First-principles data

| formula | space group | system | method | remark | energy above its best site at the step [eV] |
|---|---|---|---|---|---|
| Cu | Fm3̄m, no. 225 | atomic bromine adsorbed on the (111) surface, hcp-hollow adsorption of Br at a close-packed step (type B, triangular microfacet), binding to 1 Cu in the edge row and 2 in the terrace, Br–Br spacing 7.6 Å along the step, unreconstructed vicinal (332) with 11.7 Å terraces | PBEsol | not checked against measurements; on a coarse k-mesh; may be a saddle | 0.16 |